Computed values

With HSE06 hybrid DFT, we obtain for Li2Mg3O6Pb [#12] a calculated band gap E_g of 3.54 eV.
Calculations on scheelite-type NaO4Re (gap: HSE06, wavelength: 470, thickness: 500) with r2SCAN with independent particles and HSE06's gap, where absorption reaches 1 per μm yield a photon energy at which the absorption coefficient reaches 1 μm⁻¹ of 5.50 eV.
Calculations on BaMgNiO6Pt [#12] (temperature: 300) with Boltzmann equation in PET-MAD, on a structure that the potential relaxed and DFT didn't yield a relative weight of the Wigner coherence term in κ_lat at room temperature (BTE with an ML interatomic potential) of 3.49 %, a Γ_4ph/Γ_total of heat-carrying modes (300 K, BTE, ML potential) of 4.1 %, a MLIP-BTE mean free path Λ_50 at 50% thermal conductivity accumulation at room temperature of 19.7 nm, a lattice thermal conductivity κ_a at room temperature (Boltzmann transport, ML potential) of 11.15 W m⁻¹ K⁻¹, a BTE-calculated LTC along the b axis at room temperature using a machine-learning force field (MLFF) of 10.54 W m⁻¹ K⁻¹ and a c-axis lattice thermal conductivity at room temperature from the Boltzmann transport equation with a machine-learned potential of 3.21 W m⁻¹ K⁻¹.
With HSE06 hybrid DFT, we obtain for LiS2V [#157] a calculated smallest direct gap of 1.29 eV.
With r2SCAN meta-GGA, we obtain for AlCScTe [#33] a bulk modulus B of 70 GPa.
Calculations on AlAs3CdSi [#20] with HSEsol (remark: without LO-TO splitting) yield a maximum zone-center phonon frequency (no LO-TO splitting) of 416 cm-1.
With r2SCAN+U, we obtain for Cr5Ho13O42Sb6 [#12] (remark: 4f moments left out; the magnetic order is undecided) a magnetic moment per atom of 0.23 μ_B/atom.
Calculations on the (301) surface plane of AlMgP3Si [#20] with r2SCAN meta-GGA yield a surface energy γ of 0.98 J/m^2.
With r2SCAN+rVV10, we obtain for the (40-3) surface plane of PdSe6V2 [#12] a work function Φ of 5.38 eV.
Calculations on Co2P [#174] with r2SCAN meta-GGA yield a bulk modulus B of 223 GPa.
Calculations on the (013) surface plane of AlGaO4Zn [#74] with r2SCAN meta-GGA (remark: may be polar) yield a surface energy γ of 1.73 J/m^2.
Calculations on MnOsRuV [#216] with phonons alone in PBEsol, with the spins held in order, at 300 K yield an electron-phonon resistivity ρ_e-ph at room temperature of 14.55 micro-ohm cm and a phonon-limited electron mean free path at room temperature of 16.5 nm.